gas-phase dissociation Co(EtCp)(OH) → Co(OH) + EtCp
functional: r²SCAN-D4//ωB97X-D3(BJ)
remark: not checked against measurements
BDE(0 K): 3.44 eV